Relaxed structures from a DFT study of N on O's site next to a vacancy of O in In2O3 (Ia-3)

They can include metastable forms and reference structures, such as a clean host or a free molecule. Learned potentials proposed many of the starting structures, and made any amorphous part.

A periodic cell (In64NO94, charge +3, net moment 2 μB), relaxed in HSE06:
159
Lattice="0 -10.157 -10.157 0 -10.157 10.157 -10.157 0 10.157" pbc="T T T"
In -2.199 -10.158 -7.621
In -0.006 -7.637 -7.247
O -0.958 -11.586 -6.387
O -1.433 -8.801 -6.053
In -2.562 -12.336 -5.07
In -0.015 -10.111 -5.081
O -3.654 -8.808 -4.113
O -1.457 -13.908 -3.892
O -0.975 -6.496 -3.758
O -4.094 -11.561 -3.722
O -1.339 -11.116 -3.684
In -2.304 -15.381 -2.582
In -2.891 -10.129 -2.545
In -2.194 -5.07 -2.542
In -5.081 -12.673 -2.207
In -0.01 -7.596 -2.211
O -3.549 -14.204 -1.375
O -6.43 -11.128 -1.415
O -1.334 -9.192 -1.427
O -4.107 -8.726 -1.345
O -0.967 -3.657 -1.34
O -1.405 -16.471 -0.98
O -3.686 -11.473 -0.964
O -1.414 -6.426 -0.982
In -7.61 -12.354 0.006
In -10.152 -10.148 0.003
In -5.105 -10.132 0
In -0.019 -10.088 0.035
In -2.553 -7.947 -0.009
In -5.053 -5.088 0.008
In -2.536 -2.877 0.005
In -2.734 -12.941 0.166
O -1.408 -11.509 0.938
O -3.646 -16.576 0.952
O -6.497 -8.817 0.984
O -3.647 -6.421 0.978
O -1.425 -1.331 0.978
O -1.369 -14.246 1.242
O -0.976 -18.873 1.337
O -0.981 -8.732 1.347
O -4.169 -13.845 1.394
O -6.043 -11.58 1.359
O -8.816 -11.126 1.425
O -3.729 -9.188 1.417
O -6.411 -6.048 1.423
O -1.331 -4.101 1.426
O -4.099 -3.653 1.362
In -5.071 -7.62 2.199
In -2.897 -15.253 2.54
In -7.28 -10.162 2.542
In -2.87 -5.071 2.54
In -2.213 -10.142 2.559
In -5.117 -12.696 2.926
In -5.055 -2.538 2.901
O -1.331 -16.174 3.613
O -4.106 -16.662 3.728
O -6.434 -14.278 3.671
O -0.986 -11.588 3.7
O -3.745 -11.141 3.655
O -8.814 -9.196 3.679
O -6.048 -8.745 3.734
O -4.107 -6.494 3.728
O -1.343 -6.049 3.675
O -6.409 -4.095 3.663
O -3.731 -0.967 3.662
O -9.208 -13.814 3.777
O -3.66 -13.898 4.104
O -6.535 -11.5 4.141
O -1.413 -8.823 4.093
O -8.745 -6.42 4.116
O -3.619 -3.743 4.146
In -2.562 -7.312 5.037
In -5.08 -20.303 5.077
In -2.547 -17.416 5.076
In -5.079 -15.249 5.083
In 0.001 -15.222 5.079
In -7.599 -13.071 5.083
In -2.544 -12.361 5.084
In -5.068 -10.161 5.07
In -7.605 -7.944 5.056
In -5.096 -5.082 5.063
In -7.612 -2.874 5.085
O -1.414 -13.887 6.049
O -3.657 -8.825 6.044
O -6.51 -6.419 6.046
O -6.511 -16.579 6.054
O -8.681 -11.473 6.168
O -6.065 -13.826 6.434
O -4.119 -11.582 6.424
O -9.174 -8.723 6.423
O -1.002 -6.531 6.414
O -6.028 -3.658 6.428
O -6.419 -19.347 6.499
O -3.738 -16.201 6.499
O -8.836 -14.287 6.493
O -1.349 -11.123 6.492
O -6.399 -9.17 6.486
O -3.791 -6.09 6.474
O -8.802 -4.101 6.495
In -10.151 -12.688 7.095
In -5.081 -17.772 7.267
In -5.092 -7.631 7.271
In -7.265 -15.244 7.63
In -2.882 -10.155 7.614
In -7.896 -10.051 7.609
In -7.269 -5.077 7.612
In -10.135 -17.782 7.941
In -5.068 -12.714 7.955
O -3.726 -14.261 8.744
O -1.352 -9.132 8.737
O -8.799 -6.07 8.738
O -6.052 -16.658 8.814
O -8.837 -16.176 8.757
O -6.514 -11.151 8.753
O -4.115 -8.738 8.811
O -6.036 -6.495 8.81
O -9.186 -1.412 8.818
N -9.351 -11.842 8.869
O -8.735 -18.954 9.174
O -6.473 -13.906 9.197
O -3.694 -11.496 9.187
O -8.735 -8.856 9.179
O -6.431 -3.733 9.187
In -7.576 -17.454 10.148
In -7.544 -12.418 10.222
In -5.079 -10.149 10.164
In -2.546 -7.967 10.161
In -7.615 -7.269 10.164
In -10.155 -5.075 10.157
In -5.082 -5.103 10.16
In -10.11 -15.402 10.3
O -8.767 -13.934 11.115
O -6.511 -8.824 11.117
O -8.719 -3.738 11.138
O -9.126 -16.733 11.547
O -6.045 -11.581 11.511
O -8.815 -11.153 11.515
O -9.187 -6.508 11.495
O -3.743 -9.183 11.58
O -6.418 -6.061 11.582
In -10.156 -12.707 12.342
In -5.083 -7.625 12.355
In -10.153 -2.537 12.359
In -7.925 -15.263 12.737
In -7.268 -10.157 12.699
In -7.964 -5.085 12.695
In -10.148 -7.62 13.039
O -8.82 -9.21 13.788
O -9.178 -13.819 13.864
O -6.056 -8.739 13.886
O -6.492 -11.502 14.26
O -8.733 -6.438 14.26
In -10.156 -10.17 15.228
In -7.611 -7.973 15.233
In -10.149 -5.132 15.239
O -8.742 -11.501 16.201
O -9.184 -8.736 16.56
In -10.156 -12.693 17.437
In -7.963 -10.162 17.768

A periodic cell (In64NO94, charge +1), relaxed in HSE06:
159
Lattice="0 -10.157 -10.157 0 -10.157 10.157 -10.157 0 10.157" pbc="T T T"
In -2.208 -10.167 -7.629
In -0.003 -7.639 -7.248
O -0.988 -11.597 -6.428
O -1.44 -8.804 -6.069
In -2.547 -12.343 -5.058
In -0.01 -10.14 -5.112
O -3.667 -8.801 -4.121
O -1.408 -13.875 -3.857
O -4.11 -11.561 -3.724
O -1.368 -11.095 -3.716
O -0.973 -6.498 -3.749
In -2.289 -15.355 -2.59
In -2.886 -10.123 -2.557
In -2.193 -5.075 -2.536
In -5.075 -12.672 -2.203
O -3.551 -14.204 -1.37
O -6.429 -11.125 -1.42
O -1.371 -9.167 -1.433
O -4.121 -8.724 -1.347
O -0.963 -3.652 -1.342
O -1.4 -16.453 -0.978
O -3.684 -11.474 -0.969
O -1.411 -6.416 -0.976
In -7.602 -12.348 0.005
In -0.022 -10.21 -0.042
In -5.095 -10.127 -0.004
In -2.53 -7.959 0
In -5.065 -5.073 0.012
In -2.528 -2.879 0.001
In -2.723 -12.941 0.169
O -3.647 -16.58 0.954
O -1.474 -11.52 1.019
O -6.496 -8.817 0.983
O -3.645 -6.419 0.978
O -1.409 -1.33 0.965
O -0.98 -18.871 1.331
O -1.371 -14.258 1.254
O -6.03 -11.578 1.342
O -0.963 -8.766 1.332
O -4.171 -13.851 1.391
O -8.805 -11.124 1.424
O -3.734 -9.181 1.422
O -6.406 -6.052 1.431
O -1.331 -4.104 1.419
O -4.09 -3.655 1.368
In -5.069 -7.622 2.204
In -2.893 -15.256 2.539
In -7.268 -10.159 2.545
In -2.867 -5.072 2.543
In -2.201 -10.146 2.556
In -5.099 -12.689 2.92
In -5.075 -2.532 2.882
O -1.331 -16.177 3.62
O -8.815 -9.184 3.648
O -4.107 -16.663 3.724
O -6.43 -14.28 3.658
O -9.214 -13.838 3.739
O -0.973 -11.591 3.746
O -3.737 -11.131 3.665
O -6.05 -8.74 3.745
O -4.106 -6.495 3.734
O -1.344 -6.045 3.682
O -6.405 -4.103 3.673
O -3.742 -0.975 3.66
O -3.649 -13.898 4.1
O -6.497 -11.507 4.103
O -1.418 -8.818 4.102
O -8.741 -6.426 4.128
O -3.616 -3.746 4.156
In -2.563 -7.31 5.048
In -2.542 -17.42 5.076
In -5.078 -15.238 5.082
In -7.612 -13.063 5.054
In -2.538 -12.352 5.089
In -5.092 -10.172 5.092
In -7.631 -7.982 5.095
In -10.152 -5.072 5.091
In -5.093 -5.091 5.072
In -7.614 -2.877 5.089
O -8.727 -11.491 5.932
O -3.672 -8.826 6.049
O -6.504 -16.576 6.053
O -1.414 -13.887 6.056
O -6.513 -6.434 6.052
O -6.049 -13.811 6.421
O -4.1 -11.585 6.426
O -9.205 -8.749 6.419
O -1.002 -6.527 6.415
O -6.027 -3.666 6.435
O -6.424 -19.343 6.499
O -3.734 -16.199 6.496
O -8.813 -14.289 6.482
O -1.337 -11.114 6.513
O -6.454 -9.216 6.509
O -3.791 -6.094 6.49
O -8.798 -4.096 6.505
In -10.079 -12.606 7.176
In -5.083 -17.768 7.267
In -5.125 -7.667 7.275
In -7.261 -15.22 7.626
In -8.006 -10.205 7.645
In -2.88 -10.154 7.624
In -7.265 -5.081 7.617
In -10.132 -17.766 7.949
In -5.075 -12.693 7.97
In -10.155 -7.62 7.96
O -3.728 -14.262 8.747
O -6.394 -11.128 8.725
O -1.342 -9.118 8.735
O -8.8 -6.039 8.737
O -6.054 -16.655 8.814
O -8.83 -16.176 8.759
N -9.268 -11.68 8.824
O -4.105 -8.733 8.815
O -6.034 -6.495 8.812
O -9.184 -1.407 8.821
O -8.728 -18.952 9.181
O -6.486 -13.907 9.198
O -3.637 -11.493 9.191
O -8.749 -8.8 9.189
O -6.424 -3.729 9.189
In -7.67 -12.379 10.118
In -10.148 -20.298 10.162
In -7.572 -17.447 10.152
In -5.092 -10.177 10.158
In -2.549 -7.964 10.156
In -7.628 -7.287 10.159
In -10.15 -5.074 10.15
In -5.082 -5.109 10.16
In -10.094 -15.38 10.303
O -6.505 -8.825 11.128
O -8.714 -3.732 11.123
O -8.755 -13.96 11.16
O -9.127 -16.744 11.544
O -6.075 -11.604 11.492
O -9.192 -6.496 11.502
O -8.837 -11.154 11.619
O -3.742 -9.19 11.574
O -6.422 -6.065 11.578
In -10.151 -2.539 12.348
In -10.144 -12.693 12.36
In -5.09 -7.638 12.352
In -7.928 -15.259 12.741
In -7.287 -10.179 12.69
In -7.97 -5.092 12.693
In -10.151 -7.635 13.027
O -8.814 -9.192 13.82
O -9.183 -13.823 13.895
O -6.057 -8.745 13.888
O -6.496 -11.508 14.272
O -8.74 -6.436 14.264
In -10.151 -10.164 15.234
In -5.085 -10.151 15.23
In -7.613 -7.967 15.23
In -10.146 -5.108 15.252
O -8.734 -11.498 16.212
O -9.185 -8.729 16.577
In -10.155 -12.688 17.439
In -7.962 -10.155 17.771

A periodic cell (In64NO94, charge +2, net moment 1 μB), relaxed in HSE06:
159
Lattice="0 -10.157 -10.157 0 -10.157 10.157 -10.157 0 10.157" pbc="T T T"
In -2.175 -10.163 -7.605
In -0.008 -7.614 -7.281
O -0.992 -11.593 -6.44
O -1.425 -8.809 -6.056
In -2.55 -12.357 -5.075
In -0.03 -10.158 -5.122
O -1.417 -13.886 -4.105
O -3.657 -8.812 -4.112
O -4.113 -11.576 -3.748
O -1.336 -11.12 -3.652
O -0.968 -6.51 -3.741
In -2.153 -5.109 -2.551
In -2.191 -15.221 -2.542
In -2.889 -10.157 -2.54
In -5.083 -12.693 -2.202
In -0.021 -7.607 -2.186
O -3.722 -14.252 -1.426
O -6.425 -11.126 -1.422
O -1.326 -9.213 -1.4
O -0.939 -13.774 -1.335
O -4.109 -8.725 -1.345
O -0.97 -3.659 -1.339
O -1.412 -16.563 -0.978
O -3.663 -11.49 -0.975
O -1.419 -6.438 -0.963
In -5.072 -15.221 -0.005
In -0.008 -15.243 0.004
In -2.539 -13.021 -0.01
In -7.623 -12.355 -0.006
In -5.09 -10.157 0
In -2.564 -7.958 0.005
In -5.071 -5.103 0.024
In 0.001 -5.085 0.004
In -2.54 -2.905 0.019
In -0.016 -10.071 0.092
O -1.469 -1.335 0.934
O -3.656 -16.566 0.965
O -1.398 -11.479 0.958
O -6.506 -8.809 0.988
O -3.661 -6.425 0.992
O -0.962 -18.902 1.338
O -4.102 -13.803 1.337
O -6.065 -11.576 1.345
O -4.124 -3.655 1.347
O -1.346 -14.25 1.412
O -8.837 -11.136 1.419
O -3.748 -9.191 1.426
O -1.002 -8.702 1.377
O -6.427 -6.048 1.423
O -1.353 -4.115 1.426
In -0.029 -12.708 2.218
In -5.086 -7.627 2.213
In -0.008 -2.549 2.181
In -2.879 -15.223 2.535
In -7.289 -10.167 2.537
In -2.215 -10.143 2.561
In -2.886 -5.087 2.557
In -5.082 -12.697 2.875
In -0.01 -7.6 2.909
In -5.075 -2.555 2.896
O -6.428 -14.27 3.641
O -3.749 -0.977 3.637
O -4.101 -16.652 3.731
O -1.346 -16.202 3.655
O -9.2 -13.825 3.719
O -0.98 -11.567 3.732
O -3.74 -11.129 3.672
O -8.816 -9.181 3.652
O -4.117 -6.51 3.748
O -1.353 -6.05 3.672
O -6.424 -4.114 3.661
O -6.06 -8.744 3.774
O -3.662 -13.89 4.103
O -6.499 -11.504 4.111
O -1.434 -8.814 4.131
O -8.745 -6.42 4.112
O -3.66 -3.744 4.115
In -5.085 -15.258 5.047
In -7.632 -13.05 5.039
In -2.543 -17.428 5.075
In -0.004 -15.23 5.078
In -2.526 -12.361 5.063
In -5.083 -10.174 5.08
In -0.008 -10.155 5.089
In -7.619 -7.946 5.052
In -2.548 -7.277 5.097
In -5.08 -5.09 5.09
In -0.005 -5.08 5.075
In -7.621 -2.883 5.076
O -6.5 -16.589 6.044
O -8.778 -11.501 5.967
O -1.421 -13.893 6.053
O -3.689 -8.822 6.073
O -6.496 -6.466 6.064
O -6.049 -13.844 6.393
O -4.108 -11.601 6.433
O -9.208 -8.687 6.383
O -0.971 -6.493 6.428
O -6.053 -3.669 6.417
O -6.42 -19.348 6.484
O -3.735 -16.194 6.496
O -8.801 -14.257 6.482
O -1.361 -11.135 6.508
O -3.736 -6.058 6.516
O -8.815 -4.114 6.503
O -6.397 -9.279 6.614
In -10.151 -12.701 7.25
In -5.077 -17.769 7.267
In -5.072 -7.617 7.303
In -8.068 -10.066 7.498
In -7.281 -15.244 7.596
In -2.895 -10.154 7.617
In -7.277 -5.081 7.619
In -4.9 -12.908 7.858
In -10.151 -17.77 7.955
O -8.805 -16.184 8.741
N -8.725 -11.668 8.691
O -1.367 -9.181 8.738
O -8.812 -6.07 8.735
O -6.051 -16.619 8.81
O -3.668 -14.338 8.769
O -6.046 -6.5 8.819
O -9.187 -1.414 8.808
O -4.119 -8.77 8.857
O -6.397 -13.787 9.139
O -8.742 -18.96 9.176
O -3.844 -11.537 9.173
O -8.759 -8.835 9.201
O -6.498 -3.737 9.181
In 0 -10.157 10.145
In -7.624 -17.431 10.161
In -2.505 -7.929 10.172
In -7.613 -7.266 10.154
In -7.596 -12.492 10.293
In -4.937 -10.11 10.311
O -6.482 -8.84 11.091
O -8.742 -3.742 11.117
O -8.74 -13.946 11.182
O -6.045 -11.566 11.408
O -9.192 -16.666 11.499
O -9.185 -6.515 11.499
O -8.829 -11.139 11.554
O -6.425 -6.057 11.572
O -3.694 -9.127 11.652
In -5.088 -7.576 12.367
In -7.964 -15.267 12.729
In -7.294 -10.136 12.689
In -7.971 -5.084 12.688
O -8.83 -9.19 13.801
O -9.193 -13.809 13.901
O -6.062 -8.733 13.869
O -6.509 -11.505 14.203
O -8.738 -6.422 14.268
In -5.08 -10.152 15.22
In -7.625 -7.966 15.234
O -8.737 -11.501 16.198
O -9.188 -8.737 16.575
In -10.152 -12.698 17.434
In -7.959 -10.157 17.769
